Simulation summary

B2 FeRh in Pm-3m, (110) surface, 8.4 Å film
functional: RPBE
vacuum work function: 4.45 eV